Computed values

r2SCAN run on Te replacing Cu at the Σ5 [001](210) symmetrical tilt boundary of fcc Cu, 1 Te atom per 0.14 nm² of GB, loaded normal to the GB at 0 K, lateral dimensions fixed, 30-site bicrystal, minimum width 3.6 Å, GB spacing 12 Å, strain relative to the clean bicrystal length, tension positive (remark: a rearranged structure's, as it has already given way in part) finished: normal stress at 15% elongation = 5.6 GPa, normal stress at 18% elongation = 7.6 GPa, normal stress at 19.5% elongation = 8.9 GPa, normal stress at 20.25% elongation = 9.4 GPa
r2SCAN run on N segregated interstitially to the Σ9 (114)[1-10] STGB in bcc Mo, 1 N atom per 0.21 nm² of GB, loaded normal to the GB at 0 K, lateral dimensions fixed, 36-site bicrystal, minimum width 4.5 Å, GB spacing 14 Å, strain relative to the clean bicrystal length, tension positive (remark: not fully relaxed) finished: normal stress at 13.5% elongation = 19.0 GPa, normal stress at 15% elongation = 19.8 GPa